LAK on r²SCAN geometries predicts that the nearest metal to an H on metal at interstitial H (charge -1) in amorphous indium zinc oxide with an atomic In:Zn ratio of 1:3 (remark: such values missed their lab check; a learned potential made the glass; some sites may ionize in a larger cell; some sites aren't minima in HSE06; some sites include a lasting rearrangement of the glass; most sites probably have a lower form) has an absolute ⁶⁷Zn C_Q (mean of 26 sites where that metal is Zn) of 17.7 MHz, a minimum magnitude of the ⁶⁷Zn quadrupolar coupling constant C_Q over 26 sites where that atom is Zn of 7.3 MHz, a maximum absolute nuclear quadrupole coupling constant C_Q of zinc-67 among 26 sites where that atom is zinc of 45.0 MHz, a 1σ scatter of absolute ⁶⁷Zn C_Q values over 26 sites occupied by Zn of 7.7 MHz, a mean absolute value of C_Q(Zn-67) over the 20 sites bonded to 3 O plus 1 H of 18.3 MHz and a mean absolute value of C_Q(Zn-67) over the 5 sites bonded to 4 O plus 1 H of 15.9 MHz.
LAK on r²SCAN geometries predicts that a metal with a share of the trapped electrons at interstitial H (charge -1; with two electrons trapped on metals) in a-In–Ga–Zn–O with cation ratio In:Ga:Zn = 1:3:2 (remark: such values missed their lab check; a learned potential made the glass; some sites include a lasting rearrangement of the glass; most sites are probably less stable than at charge +1) has an absolute ⁶⁷Zn C_Q (mean of 6 sites where that metal is Zn) of 23.0 MHz, a minimum magnitude of the ⁶⁷Zn quadrupolar coupling constant C_Q over 6 sites where that atom is Zn of 16.4 MHz, a maximum absolute nuclear quadrupole coupling constant C_Q of zinc-67 among 6 sites where that atom is zinc of 35.9 MHz, a 1σ scatter of absolute ⁶⁷Zn C_Q values over 6 sites occupied by Zn of 7.3 MHz, an average absolute value of e²qQ/h (C_Q) for ⁷¹Ga at 20 such sites occupied by gallium of 24.0 MHz and a magnitude of the weakest ⁷¹Ga NMR quadrupolar coupling C_Q among 20 such Ga sites of 12.6 MHz.
r2SCAN gives a metal with a share of the trapped electrons at an O vacancy (charge 0) in amorphous indium zinc oxide with an atomic In:Zn ratio of 1:5 (remark: such values missed their lab check; a learned potential made the glass; some sites may ionize in a larger cell; some sites include a lasting rearrangement of the glass) an absolute ⁶⁷Zn C_Q (mean of 29 sites where that metal is Zn) of 21.3 MHz, a minimum magnitude of the ⁶⁷Zn quadrupolar coupling constant C_Q over 29 sites where that atom is Zn of 9.3 MHz, a maximum absolute nuclear quadrupole coupling constant C_Q of zinc-67 among 29 sites where that atom is zinc of 54.6 MHz, a 1σ scatter of absolute ⁶⁷Zn C_Q values over 29 sites occupied by Zn of 12.0 MHz, a magnitude of the ⁶⁷Zn quadrupole coupling constant C_Q (e²qQ/h), mean of 4 sites bonded to 2 O of 42.0 MHz and a magnitude of the ⁶⁷Zn quadrupole coupling constant C_Q (e²qQ/h), mean of 25 sites bonded to 3 O of 18.0 MHz.
r2SCAN gives the nearest metal to an H on metal at interstitial H (charge -1) in a-In–Ga–Zn–O with cation ratio In:Ga:Zn = 3:2:1 (remark: such values missed their lab check; a learned potential made the glass; some sites include a lasting rearrangement of the glass; most sites probably have a lower form) an absolute ⁶⁷Zn C_Q (mean of 7 sites where that metal is Zn) of 15.4 MHz, a minimum magnitude of the ⁶⁷Zn quadrupolar coupling constant C_Q over 7 sites where that atom is Zn of 6.0 MHz, a maximum absolute nuclear quadrupole coupling constant C_Q of zinc-67 among 7 sites where that atom is zinc of 25.4 MHz, a 1σ scatter of absolute ⁶⁷Zn C_Q values over 7 sites occupied by Zn of 7.8 MHz, an average absolute value of e²qQ/h (C_Q) for ⁷¹Ga at 9 such sites occupied by gallium of 21.1 MHz and a magnitude of the weakest ⁷¹Ga NMR quadrupolar coupling C_Q among 9 such Ga sites of 12.0 MHz.
LAK on r²SCAN geometries predicts that a metal with a share of the trapped electrons at an O vacancy holding one H (charge -1; with two electrons trapped on metals) in amorphous In-Ga-Zn oxide (In:Ga:Zn = 5:1:6) (remark: such values missed their lab check; a learned potential made the glass; most sites may ionize in a larger cell; most sites are probably less stable than at charge +1) has an absolute ⁶⁷Zn C_Q (mean of 11 sites where that metal is Zn) of 18.6 MHz, a minimum magnitude of the ⁶⁷Zn quadrupolar coupling constant C_Q over 11 sites where that atom is Zn of 7.7 MHz, a maximum absolute nuclear quadrupole coupling constant C_Q of zinc-67 among 11 sites where that atom is zinc of 34.3 MHz, a 1σ scatter of absolute ⁶⁷Zn C_Q values over 11 sites occupied by Zn of 9.0 MHz, an average absolute value of e²qQ/h (C_Q) for ⁷¹Ga at 5 such sites occupied by gallium of 27.9 MHz and a magnitude of the weakest ⁷¹Ga NMR quadrupolar coupling C_Q among 5 such Ga sites of 12.3 MHz.
LAK on r²SCAN geometries gives the nearest metal to an H on metal at interstitial H (charge -1) in amorphous gallium zinc oxide with an atomic Ga:Zn ratio of 5:1 (remark: such values missed their lab check; a learned potential made the glass; some sites include a lasting rearrangement of the glass; most sites probably have a lower form) an absolute ⁶⁷Zn C_Q (mean of 6 sites where that metal is Zn) of 18.1 MHz, a minimum magnitude of the ⁶⁷Zn quadrupolar coupling constant C_Q over 6 sites where that atom is Zn of 9.1 MHz, a maximum absolute nuclear quadrupole coupling constant C_Q of zinc-67 among 6 sites where that atom is zinc of 26.0 MHz, a 1σ scatter of absolute ⁶⁷Zn C_Q values over 6 sites occupied by Zn of 5.8 MHz, an average absolute value of e²qQ/h (C_Q) for ⁷¹Ga at 26 such sites occupied by gallium of 22.3 MHz and a magnitude of the weakest ⁷¹Ga NMR quadrupolar coupling C_Q among 26 such Ga sites of 5.0 MHz.